HSE06 run on InGa3Sb4 in No. 215, (110) slab, outermost layer Ga2Sb2, subsurface InGaSb2, from the bulk band edges finished: electron affinity = 4.29 eV
HSE06 run on TbMoO4F in No. 14, (010) slab, outermost layer O, subsurface O, from the bulk band edges (remark: 4f levels left out) finished: ionization energy = 9.95 eV
r2SCAN run on Y6PtSe2S3 in No. 12, (001) slab, outermost layer Y, subsurface Se and, on the other side, outermost layer S, subsurface Y and Se finished: mean surface energy = 1.12 J/m², mean tensile surface stress averaged over directions = 0.3 N/m
HSE06 run on zavaritskite (BiOF) in No. 129, (101) slab, outermost layer F, subsurface O, from the bulk band edges finished: ionization energy = 7.52 eV
r2SCAN run on CsSb2F7 in No. 15, (100) slab, outermost layer a half-occupied layer of Cs, subsurface F finished: tensile surface stress averaged over directions = -0.2 N/m
r2SCAN+U run on cubic SrVO3 in Pm-3m finished: magnetic moment = 0.20 μB per atom
HSE06 run on WMoSe4 in No. 187, tungsten-site gadolinium (GdW) (remark: further charges may be stable; 4f levels left out) finished: transition level above valence band (0/-1) = 0.46 eV, transition level below conduction band (0/-1) = 0.96 eV
r2SCAN run on Zr3Fe3GaGe2 in P-62m, (0001) surface, ending in Fe3Ge2 over Zr3Ga and, on the other side, ending in Zr3Ga over Fe3Ge2 finished: mean surface energy = 2.05 J/m², mean tensile surface stress averaged over directions = 1.2 N/m